Simulation summary

hydroxylated monoclinic HfO2 (-111) facet with 2.3 terminal OH and 2.3 μ-OH groups per nm², surface O atom (bonded to 2 H and Hf; donating an H bond to Cl; 0.2 Å above the adsorbate-free surface's top heavy atom) beside intact adsorbed TiCl4, θ = 0.76 nm⁻²
functional: r²SCAN on r²SCAN+rVV10 geometries
remark: a bond of the surface opens
Bader charge of O (ground state): -1.31 e
Bader charge of O (with the core hole, counting its charge): -0.85 e